Simulation summary

Task: estimate the DFT (r2SCAN) result for monoclinic Cu2Ir2S3O3 (space group Cm).
Answer: average distance d_avg from O to the 3 nearest atoms 2.000 Å and average distance d_avg from S to the 3 nearest atoms 2.277 Å